Calculated properties

Sc₃B₂N₅ [C2/m] was studied in PBE, where its mean distance from the B site to its 6 nearest neighbours equals 1.934 Å. Within PBEsol, InYBN₃ [C2/m] is found to have a mean distance from the B site to its 6 nearest neighbours of 1.989 Å. Within PBEsol, GaLi₂BO₄ [C2/m] is found to have a mean distance from the B site to its 6 nearest neighbours of 2.224 Å.